Calculated properties

| Compound | Space group | System | Method | Result | measured |
|---|---|---|---|---|---|
| c-zirconium(IV) nitride | I-43d, No. 220 | rhodium substituting for zirconium, dopant: Rh, 16.7% | r²SCAN | calculated maximum bandgap in the neighbourhood of the Fermi energy 0.273 eV; calculated energy separation between the highest filled and lowest empty states 0.000 eV | undoped Zr3N4 (cubic Th3P4 type, I-43d): band gap 1.6 eV (direct; spectroscopy combined with theory, soft X-ray spectroscopy) |
| CoNiGe | P-62m | (10-10) surface, 5.7 Å film | r²SCAN | density of states within about 0.2 eV of the Fermi energy 0.664 states/eV per atom; near-E_F spin polarization -35.68 %; highest spin moment of any atom 1.702 μ_B | - |
| Ta3Mo | Imma, No. 74 | - | r²SCAN | density of states within about 0.2 eV of the Fermi energy 0.980 states/eV per atom | - |
| Hf4CuP | P4/mcc, No. 124 | - | r²SCAN | atomic volume 18 A^3/atom | - |
| Y2Sb | I4/mmm, No. 139 | germanium substituting for antimony, 1 in every 10 substituted | HSE06 | density of states within about 0.4 eV of the Fermi energy 0.876 states/eV per atom | - |
| Pd2SeS3 | P21 | (100) surface, 11.5 Å film | r²SCAN | E_surf 0.6 J m-2 | - |
| ordered YSc4Al0.5Ga0.5N6 | Cm, No. 8 | - | PET-OMat-S+D3(BJ) (machine-learned potential) | K_0 199 GPa | - |
| RuRhNiAl3 | P4mm | Pb substituting for Al (next to 6 Al, 4 Ni and 4 Ru), 16.7% Pb | HSE06 | density of states within about 0.4 eV of the Fermi energy 0.223 states/eV per atom | - |